{"formula": "H-terminated 4H-SiC(0001) (one H per surface Si atom)", "case": "band of the symmetric C-H stretch of CH3 bonded to N (6 modes per cell) at the reacting site after the step Si-H* + Hf(NMe2)4 → Si-Hf(NMe2)3* + HNMe2, simulation cell of 1.0 nm²", "xc": "PBEsol", "remark": "the product may have lower forms", "ω_harm (intensity-weighted mean) [cm^-1]": 2870}
{"formula": "amorphous Al2O3 surface at a coverage of 7.2 F atoms per nm²", "case": "C atom (bonded to 3 H and Si; C-Si 1.85 Å) of intact adsorbed SiMe2(NMe2)2, at a coverage of 0.90/nm²", "xc": "PBEsol ΔSCF on r²SCAN+rVV10 geometries", "remark": "not checked against measurements; one small patch, and a learned potential made the glass; the surface is metastable, as it has a lower form", "C 1s core-level binding energy minus that of C bonded to 3 H and one Si in SiMe2(NMe2)2(g) [eV]": 1.54}